r2SCAN meta-GGA predicts that the Fe–H complex (Fe$_{\mathrm{Ga}}$–H$_{\mathrm{i}}$) in β-gallium(III) oxide (Ga site with 6 O ligands, mean bond length 2.00 Å, net spin moment 5 μB when the charge is +1 and 4 μB when it is 0, metastable geometry at charge +1) (remark: from an extrapolated curve; such barriers missed their lab check, and real ones can be far lower) has a classical thermal barrier for electron capture from the 1D configuration-coordinate model, starting charge state +1 of 0.02 eV and a Marcus electron-capture barrier, q = +1 of 0.03 eV.
r2SCAN meta-GGA predicts that the F–H complex (F$_{\mathrm{O}}$–H$_{\mathrm{i}}$) in HfZrO$_{4}$ (HZO) (Pc) (1Hf+2Zr-coordinated O site (mean 2.11 Å), net spin polarization 1 μB in the -1 charge state and 0 μB in the -2 charge state) (remark: one charge is never the lowest (negative U); one vibration describes it poorly; such barriers missed their lab check, and real ones can be far lower) has a classical thermal barrier for electron capture from the 1D configuration-coordinate model, starting charge state -1 of 0.63 eV.
DD-r²SCAN gives Mg on Al's site next to interstitial H in alpha-Al2O3 (R-3c) (net spin 0 μB at charge 0 and 1 μB at charge -1, in a metastable form at charge 0) (remark: one charge is never the lowest (negative U); one vibration describes it poorly; from an extrapolated curve; such barriers missed their lab check, and real ones can be far lower) a classical thermal barrier for electron capture from the 1D configuration-coordinate model, starting charge state 0 of 0.36 eV and a Marcus electron-capture barrier, q = 0 of 0.19 eV.
DD-r²SCAN predicts that the Ge–Mg complex (GeSi–MgSi) in 4H-silicon carbide (first defect on the hexagonal (h) and second on the cubic (k) Si site, net magnetic moment 1 μB when the charge is -1 and 0 μB when it is -2) (remark: the pair isn't bound at some charges; from an extrapolated curve; such barriers missed their lab check, and real ones can be far lower) has a classical thermal barrier for hole capture from the 1D configuration-coordinate model, starting charge state -2 of 0.94 eV.